DFT results

MnP2SnSe5S, 2D sheet / LDA / ionization potential: 4.93 eV